DFT results

We ran HSE06 on a zinc-for-boron substitution in Tl$_{3}$BO$_{3}$ (P6$_{3}$/m) (1-in-4 replacement) (remark: doubtful: it includes the strain energy of another functional's geometry) and found that its substitution energy is 4.7 eV.

We ran PBEsol on a Sb$_{\mathrm{Pb}}$ center in triclinic Pb$_{2}$Ti$_{3}$O$_{8}$ (P$\bar{1}$, No. 2) (1 in 4) and found that its substitution energy is 1.0 eV.

When an Au$_{\mathrm{Co}}$ center (site 1 of 2) in tetragonal RuCo$_{2}$CuAl$_{4}$ (P4/mmm, No. 123) (1 in 8) is calculated with MACE-MPA-0 (machine-learned potential), the substitution energy is 0.6 eV.

When a Bi$_{\mathrm{Ag}}$ center in rhombohedral SrAg$_{3}$Se$_{3}$ (R$\bar{3}$, No. 148) (1 in 12) is calculated with PET-OMat-S (machine-learned potential), the substitution energy is -0.8 eV.

When a Ga$_{\mathrm{Zn}}$ center (site 4 of 4) in monoclinic HgZn$_{2}$Te$_{3}$ (Pm, No. 6) (1 in 8) is calculated with PET-MAD-S 1.6 (machine-learned potential), the substitution energy is 0.5 eV.

We ran PBEsol on a Ge$_{\mathrm{Ga}}$ center (site 4 of 6) in trigonal Ga$_{3}$P$_{2}$As (P3m1, No. 156) (1 in 18) and found that its substitution energy is 1.4 eV.

When a Ru$_{\mathrm{Ir}}$ center in tetragonal Mn$_{2}$IrRhCo$_{2}$Al$_{2}$ (P$\bar{4}$m2, No. 115) (1 in 4) is calculated with r2SCAN, the substitution energy is 0.9 eV.

When a Cd$_{\mathrm{Ag}}$ center in orthorhombic Fe$_{2}$AgS$_{3}$ (Cmce, No. 64) (1 in 4) is calculated with mBEEF (remark: doubtful: it includes the strain energy of another functional's geometry), the substitution energy is -0.5 eV.

We ran r2SCAN on a Zr$_{\mathrm{Ti}}$ center in MAX-phase Ti$_{2}$GaN (1 in 16) and found that its substitution energy is 0.5 eV.

When Tl substituting for In in NbIn (I4/mmm) (1 in 12) is calculated with PBEsol, the substitution energy is 0.4 eV.

When an Al$_{\mathrm{Mg}}$ center (site 1 of 3) in tetragonal SrMg$_{6}$Ga$_{2}$ (P4/mmm, No. 123) (1 in 24) is calculated with r2SCAN+rVV10, the substitution energy is 0.1 eV.

When a Mg$_{\mathrm{Sc}}$ center in orthorhombic scandium oxide fluoride (Fddd, No. 70) (1 in 8) is calculated with HSE06 (remark: doubtful: it includes the strain energy of another functional's geometry), the substitution energy is 6.0 eV.

When As substituting for S in SiSSe (P-1) (1 in 12) is calculated with rVV10, the substitution energy is 2.0 eV.

We ran r2SCAN on Hg substituting for Zn in chalcopyrite ZnSiAs2 (I-42d) (1 in 16) and found that its substitution energy is 1.1 eV.

When a Ga$_{\mathrm{Zn}}$ center in trigonal Mg$_{2}$ZnSb$_{2}$ (P3m1, No. 156) (1 in 9) is calculated with PBEsol, the substitution energy is 0.1 eV.

We ran vdW-DF-cx on a Sn$_{\mathrm{Ti}}$ center in trigonal titanium disilicide (P3$_{2}$12, No. 153) (1 in 9) (remark: doubtful: it includes the strain energy of another functional's geometry) and found that its substitution energy is 3.9 eV.